{"formula": "K2Mg2AsP", "sg": "P4mm", "case": "(1,1) superlattice", "xc": "DFT-r2SCAN", "remark": "doubtful", "harmonic mean of the directional hole effective masses [mₑ]": 0.727}
{"formula": "AlBN2", "sg": "R3m", "xc": "TM", "mean atomic volume [A^3/atom]": 8}
{"formula": "WCu3Al4", "sg": "Cmmm", "xc": "DFT-PBEsol", "mean atomic volume [A^3/atom]": 13}
{"formula": "Lu3Ni2Au", "sg": "P4/mmm", "xc": "MACE-MPA-0 (machine-learned potential)", "G_VRH [GPa]": 35.31, "Young's modulus (Voigt–Reuss–Hill average) [GPa]": 93.22, "elastic stiffness coefficient c11 [GPa]": 153.6, "elastic stiffness coefficient c12 [GPa]": 49.77, "elastic stiffness coefficient c13 [GPa]": 61.96, "elastic stiffness coefficient c33 [GPa]": 124.2}
{"formula": "Zr2HfNbSe8", "sg": "C2/m", "xc": "optB86b-vdW", "density of states within about 0.4 eV of the Fermi energy [states/eV per atom]": 0.358}
{"formula": "GaAl2Sb3", "sg": "Cmc21", "xc": "DFT (LDA)", "calculated lowest direct band-gap energy E_dir [eV]": 0.655}
{"formula": "MgZn4S3Te2", "sg": "R3m", "xc": "DFT (LDA)", "ΔH_f [eV atom⁻¹]": -0.7}
{"formula": "Zr3ZnN", "sg": "Pm-3m", "case": "on the lattice of Ti3ZnN", "xc": "DFT (LDA)", "density of states within about 0.2 eV of the Fermi energy [states/eV per atom]": 0.463}